Calculated properties

β-Si3N4(0001) with 6.0 Cl and 6.0 NH per nm², RuO4 adsorbed, 1.50 nm² cell; r2SCAN+rVV10; nearest-neighbor distance from the molecule's O to surface Cl: 3.18 Å; Bader charge of the adsorbate: -0.03 e
amorphous SiO2 with 4.1 OH per nm², reaction O-[C3H9Si]* + Si(NCO)4 → O-Si(NCO)3* + [C3H9Si]NCO at a full inhibitor layer of (dimethylamino)trimethylsilane (bound by SiMe3(NMe2) + H* → SiC3H9* + C2H7N; 2.8 per nm²), less one molecule per cell,, 1.45 nm² cell; r2SCAN+rVV10 (remark: one patch of a glass that a learned potential made; the slab has a lower form); Bader charge on the reacting O atom in the transition state: -1.65 e; Bader charge on the reacting N atom in the transition state: -1.75 e
amorphous HfO2 with 6.7×10¹⁴ OH/cm², reaction O-H* + Hf(NMe2)4 → O-Hf(NMe2)3* + HNMe2 (Hf(NMe2)4 = tetrakis(dimethylamido)hafnium) at a full inhibitor layer of butyltrihydroxysilane (bound by Si(nBu)(OH)3 + OH* → SiC4H11O3* + H2O; 4.2 per nm²), 1.19 nm² cell, gas at 10 Pa; transition-state theory on HSE06-D3(BJ)//r2SCAN+rVV10 (remark: not checked against measurements; from a constrained structure, not a true saddle; one patch of a glass that a learned potential made; other bonds change too; the reference layer relaxed to a lower form; with estimated vibrations); log10 of the first-order rate constant for reaction of the adsorbed species, in s⁻¹, at 250 °C: -46.0
amorphous Al2O3 with 7.2×10¹⁴ OH/cm², reaction C10H23Si* + H2 → C10H24Si + H* at a full inhibitor layer of (dimethylamino)dimethyl(octyl)silane (bound by SiMe2(nOct)(NMe2) + H* → SiC10H23* + C2H7N; 2.7 per nm²), 1.11 nm² cell; HSE06-D3(BJ)//r2SCAN+rVV10 (remark: r2SCAN+rVV10 missed its lab check on layers' densities and losses; a lower path may exist; crowded by its periodic images; one patch of a glass that a learned potential made; the slab has a lower form); ETS relative to the separated reactants: 2.22 eV
bare W(110), reaction HfCp2Cl2 → C10H9Cl2Hf* + H* (by C-H scission; HfCp2Cl2 = dichlorobis(cyclopentadienyl)hafnium) at a full inhibitor layer of butanethiol (bound by BuSH → C4H9S* + ½ H2; 6.1 per nm²), less one molecule per cell,, 1.48 nm² cell, gas at 10 Pa; transition-state theory on r2SCAN+rVV10 (remark: not checked against measurements; the inhibitors move aside, over an unknown barrier; the reference layer relaxed to a lower form; with estimated vibrations); activation energy of the reaction from the adsorbed state, from the local Arrhenius slope at 250 °C: 2.36 eV; log10 of the first-order pre-exponential factor for reaction of the adsorbed species in s⁻¹ at 250 °C: 12.0; log10 of the first-order rate constant for reaction of the adsorbed species, in s⁻¹, at 250 °C: -10.7; log10 of the reverse rate constant in s⁻¹ at 250 °C: 3.7; log10 of the reaction probability per impingement at T = 250 °C: -23.4
Cu(100) surface with a c(2×2) half layer of Cl in fourfold hollows, HfCl4 adsorbed, 1.01 nm² cell; RPBE//r2SCAN+rVV10 (remark: not checked against measurements); molecular adsorption energy (negative if bound): 0.33 eV
clean distorted cubic-phase TaN(100), reaction hexyne → C6H9* + H* (by C-H scission, with the H going to the surface's N; hexyne = 3-hexyne), 1.54 nm² cell, gas at 10 Pa; transition-state theory on optB88-vdW//r2SCAN+rVV10 (remark: r2SCAN+rVV10 missed its lab check on sticking probabilities; a structure isn't fully relaxed; its electronic state is in doubt; the ideal slab's distortion is peculiar to this cell; with estimated vibrations); log10 of the first-order rate constant for reaction of the adsorbed species, in s⁻¹, at 250 °C: -1.7
Ru (0001), bare, reaction Hf(NMe2)4 → Hf(NMe2)3* + NMe2* (Hf(NMe2)4 = tetrakis(dimethylamido)hafnium) at a full inhibitor layer of octylphosphonic acid (bound by OctPO3H2 → PC8H18O3* + ½ H2; 5.7 per nm²), 1.57 nm² cell, gas at 10 Pa; transition-state theory on r2SCAN+rVV10 (remark: not checked against measurements; a structure isn't fully relaxed; a surface atom is drawn up, over an unknown barrier; from a constrained structure, not a true saddle; the final products' energy is unknown; with estimated vibrations); lg(r_net / s⁻¹) per site, competing pathways excluded, T = 150 °C: -86.7; lg(r_net / s⁻¹) per site, competing pathways excluded, T = 250 °C: -71.4; lg(r_net / s⁻¹) per site, competing pathways excluded, T = 350 °C: -61.0
Si(100)-(2×1), with one NH2 and one H on each dimer, and every NH2 on the same side of the row versus amorphous SiO2 with 4.1 OH per nm², initial uptake of bis(cyclopentadienyl)ruthenium with no inhibitor, precursor at 10 Pa; transition-state theory on ωB97M-V//r2SCAN+rVV10 (no better than guessing on published processes) (remark: r2SCAN+rVV10 missed its lab check on sticking probabilities; first steps on ideal surfaces, not a film's selectivity; one patch of a glass that a learned potential made; the slab has a lower form; this approach missed its lab check on selectivity; uptake on nitrided Si may be too high); common logarithm of the ratio of the uptake rate on nitrided Si to that on SiO2 at 150 °C: -9.3; common logarithm of the ratio of the uptake rate on nitrided Si to that on SiO2 at 250 °C: -8.2; common logarithm of the ratio of the uptake rate on nitrided Si to that on SiO2 at 350 °C: -7.3
bare TiN(100), reaction C4H7O* + H2O → butanal + OH* at a full inhibitor layer of butanal (bound by butanal → C4H7O* + ½ H2; 5.6 per nm²), 1.78 nm² cell; RPBE//r2SCAN+rVV10 (remark: r2SCAN+rVV10 missed its lab check on layers' densities and losses); ETS relative to the separated reactants: -0.29 eV; ΔEr for non-interacting reactants going to non-interacting products, with the surface annealed: -1.57 eV
a-WO3 surface (4.1 OH nm⁻²) representing the native oxide of tungsten, (1-ethyl-1,4-cyclohexadiene)(ethylbenzene)ruthenium adsorbed, 1.46 nm² cell, gas at 10 Pa; transition-state theory on HSE06-D3(BJ)//r2SCAN+rVV10 (remark: not checked against measurements; an electron probably moves on adsorption; crowded by its periodic images; its electronic state is in doubt; one patch of a glass that a learned potential made; the adsorbed molecule is an ion); log10 of the equilibrium fractional coverage by the intact molecule at 250 °C, ignoring reactions: -3.9
Si0.5Ge0.5(100) whose mixed Si-Ge dimers bear OH on Si and H on Ge, on alternating sides of the row, MoCl5 adsorbed on a full inhibitor layer of (dimethylamino)trimethylsilane (bound by SiMe3(NMe2) + H* → SiC3H9* + C2H7N; 3.3 per nm²), 1.22 nm² cell, gas at 10 Pa; transition-state theory on optB88-vdW//r2SCAN+rVV10 (remark: not checked against measurements; one random arrangement of the alloy; with estimated vibrations); log10 of the equilibrium fractional coverage by the intact molecule at 400 °C, ignoring reactions: -6.8
amorphous Ta2O5 with 4.7 OH per nm², carrying the product of Mo(cht)(CO)3 → Mo(cht)(CO)2* + CO, H2 adsorbed, 1.27 nm² cell; rev-vdW-DF2//r2SCAN+rVV10 (remark: not checked against measurements; one patch of a glass that a learned potential made; the slab has a lower form); molecular adsorption energy (negative if bound): -0.10 eV
Cu2O(100) with 5.6 bridging OH per nm² (a model of copper's native oxide), reaction C2H5O* + H2O → EtOH + OH* at a full inhibitor layer of ethanol (bound by EtOH + OH* → C2H5O* + H2O; 5.6 per nm²), 1.43 nm² cell, gas at 10 Pa; transition-state theory on rev-vdW-DF2//r2SCAN+rVV10 (remark: r2SCAN+rVV10 missed its lab check on layers' densities and losses); activation energy of the reaction from the adsorbed state, from the local Arrhenius slope at 250 °C: 0.78 eV; log10 of the first-order rate constant for reaction of the adsorbed species, in s⁻¹, at 250 °C: 4.4; log10 of the reverse rate constant in s⁻¹ at 250 °C: 9.6; log10 of the reaction probability per impingement at T = 250 °C: -11.1
Co (0001), bare, reaction Mo(PhEt)2 → Mo(PhEt)* + PhEt* (Mo(PhEt)2 = bis(ethylbenzene)molybdenum), 1.47 nm² cell; optB88-vdW//r2SCAN+rVV10 (remark: r2SCAN+rVV10 missed its lab check on barriers; a structure isn't fully relaxed; from a constrained structure, not a true saddle); ETS relative to the separated reactants: -1.61 eV